r2SCAN meta-GGA gives In2Li3 [No. 166] (-0.5% biaxial strain in the (0001) plane) a perpendicular strain ε_⊥ along the (0001) normal of 0.068 %.